With r2SCAN ΔSCF on r2SCAN+rVV10 geometries, we obtain for a C atom (bonded to 3 H and Al; one of 2 alike) of intact adsorbed AlMe2(OiPr) on 0.25 ML O(fcc)/Ir(111)-(2×2) (areal coverage of 0.98 per square nanometer) (remark: its lab check passed, but had no case like this; at best metastable, as a reacted form is lower) a core-level C 1s binding energy (from the Fermi level, calibrated to one measured line) of 282.33 eV.

With RPBE ΔSCF on r2SCAN+rVV10 geometries, we obtain for a C atom (in C3H9Si; bonded to 3 H and Si; one of 3 alike) of the adsorbed product of the step SiMe3(NMe2) → SiMe3* + NMe2* on O(2×1)/Mo(110) with threefold-hollow adsorption at θ_O = 0.5 (areal coverage of 0.89 per square nanometer) (remark: its lab check passed, but had no case like this; the product may have lower forms; the hole is probably overscreened in this small cell) a core-level C 1s binding energy (from the Fermi level, calibrated to one measured line) of 284.45 eV.